First-principles data

Crystal  Case  Method  Remark  H-N distance at the transition state (a bond that the reaction forms) [Å]  H-H distance at the transition state (a bond that the reaction breaks) [Å]  N-Cu distance at the transition state (a bond that the reaction breaks, shorter of two) [Å]  N-Cu distance at the transition state (a bond that the reaction breaks, longer of two) [Å]  Lower bound on the transition state's imaginary frequency [cm-1]
Cu (111), bare  reaction C2H2N3* + H2 → triazole + H* at a full inhibitor layer of 1,2,4-triazole (bound by triazole → C2H2N3* + ½ H2; 5.4 per nm²), in-plane cell area 1.48 nm²  r2SCAN+rVV10  an unconfirmed saddle  1.78  0.82  1.95  3.12  52